First-principles data

rock salt AlN, unstrained | RPA@r²SCAN on r²SCAN+rVV10 geometries (remark: the same calculation in r2SCAN+rVV10 missed its lab check) | relative energy with respect to the wurtzite phase 313.4 meV per formula unit
N_i in the W(110)/a-HfO2/W(110) stack with 6.2 excess O per nm², interface #1, 1.3 Å from the electrode's outermost atomic layer, 8.8×10¹³/cm² | DFT-HSE06 (remark: one site in one model; includes a wider rearrangement of the stack; only its sign was checked against measurements) | change in n-type Schottky barrier height, ΔSBH_n (positive with rising EWF) 0.13 eV
H interstitial in an amorphous Ga-Zn mixed oxide (Ga:Zn = 1:2 by moles of metal), charge state -1, H bonded to two Zn atoms (1.69 and 1.72 Å), closest O 2.54 Å away from H | DFT-r2SCAN (remark: a learned potential made the glass; this method's wavenumbers just missed their lab check) | maximum harmonic vibrational wavenumber of H 1354 cm-1 | Bader charge on H -0.43 e
wurtzite-structure AlN containing 8.33 at.% calcium and 8.33 at.% hafnium relative to total cations, (0001) film, -1% biaxial strain, one Al40Ca4Hf4N48 SQS | r²SCAN+rVV10 | ECN(Al) 3.9 | mean bond length at Al sites 1.893 Å | ECN(Ca) 4.0 | mean bond length at Ca sites 2.239 Å | ECN(Hf) 4.1 | mean bond length at Hf sites 2.044 Å
cubic yttrium sesquioxide [Ia-3, No. 206], substitutional S on the O site (S_O), dopant-favourable growth limit, (Δμ_S, Δμ_O) = (-4.68, -6.46) eV with respect to the elements | r²SCAN with HSE06 band edges (remark: not checked against measurements) | ΔEf(q = +2) with the Fermi energy at the VBM -1.20 eV | ΔEf(q = 0) with the Fermi energy at the VBM 2.14 eV | energy of defect formation with the Fermi level at the gap centre 2.14 eV
aluminium [Fm-3m, No. 225], [100] tensile test at a constant confining pressure of 8 GPa, other stresses relaxed, stress and strain measured from the hydrostatically compressed state | DFT-r2SCAN | length of the most stretched Al–Al bond at 0% tensile strain 2.752 Å | length of the most stretched Al–Al bond at 1% tensile strain 2.762 Å | length of the most stretched Al–Al bond at 2.5% tensile strain 2.777 Å | length of the most stretched Al–Al bond at 5% tensile strain 2.803 Å | length of the most stretched Al–Al bond at 7.5% tensile strain 2.832 Å | length of the most stretched Al–Al bond at 10% tensile strain 2.862 Å
substitutional Si on Ru sites at the RuAl(110)/TiN(111) interface (Ti-terminated TiN), areal solute density 1/1.64 nm⁻², commensurate 13:21 surface cells, θ = 11.3°, ε(TiN) = 1.7%, -1.2% | RPBE (remark: the same calculation in r2SCAN missed its lab check; an idealized interface, with no sites tried inside the TiN; the conductor would break within itself first) | ΔW_sep per solute atom (Rice-Wang), solute on the RuAl fracture surface, negative for embrittlement -0.95 eV
methylated amorphous SiO2 (a model of SiOCH), with 2.8 Si-CH3 and 1.4 OH per nm², carrying the product of Ru(chd)(CO)3 → Ru(chd)(CO)2* + CO, reaction Ru(chd)(CO)2* + H2 → Ru(chd)(CO)(H2)* + CO, supercell area 1.45 nm², p_gas = 10 Pa | transition-state theory on ωB97M-V//r²SCAN+rVV10 (remark: not checked against measurements; an approximate top, which may be no true saddle; an unconfirmed saddle; one patch of a glass that a learned potential made; the slab may have a lower form; with estimated vibrations) | base-10 logarithm of the per-site net rate in s⁻¹ at 150 °C, assuming no competing reactions -13.5 | base-10 logarithm of the per-site net rate in s⁻¹ at 250 °C, assuming no competing reactions -10.4 | base-10 logarithm of the per-site net rate in s⁻¹ at 350 °C, assuming no competing reactions -8.3 | base-10 logarithm of the per-site net rate in s⁻¹ at 450 °C, assuming no competing reactions -6.8
isolated slab with 8 metal-atom layers built from bulk ferroelectric Pca21 ZrO2 in the (011) orientation, polar axis: c, supercell: 1×2, negative-to-positive face transfer: 1 O²⁻ per 76 Å² | PBEsol on r²SCAN+rVV10 geometries (remark: not checked against measurements) | surface energy (mean of both faces) 1.46 J/m2 | energy measured from that of the bulk P21/c monoclinic structure 481.7 meV per cation | polymorph energy of the bulk from which the slab was cut, measured from the monoclinic (P21/c) bulk 52.3 meV per cation | vacuum level step across the film (positive-polarization side minus negative-polarization side) -0.21 eV
non-polar orthorhombic (Pbcn) Hf0.5Zr0.5O2 with In on 6.25% of the cation sites and Ta on 6.25% of the cation sites, stress-free, one quasi-random Hf14Zr14In2Ta2O64 cell | HSE06 on r²SCAN+rVV10 geometries (remark: not checked against measurements) | calculated VBM–CBM gap (counting any defect levels) 5.80 eV
Al2O3(0001) (α phase, bare surface), etch step *OH + *OH → *O + H2O(g) (H2O forming from OH and a neighbouring OH; once the site has reacted with 2 HF), lateral cell area of 1.37 nm² | RPBE//r²SCAN+rVV10 (remark: not checked against measurements; other bonds change too; the initial surface may have a lower form) | reaction energy with products at infinite separation, best site found 1.66 eV
polar orthorhombic (Pca21) HfO2 with In on 12.5% of the cation sites and Ta on 12.5% of the cation sites, stress-free, one quasi-random Hf24In4Ta4O64 cell, uniform polarization reversal through the tetragonal structure | DFT (LDA) (remark: not checked against measurements; the tetragonal structure is no minimum here, so the path may pass by others) | ferroelectric switching energy barrier 72.9 meV per formula unit | E_reversed − E_initial (dopants fixed in place) 0.2 meV per formula unit | spontaneous polarization Ps (half the switched charge along c) 56.1 μC cm⁻²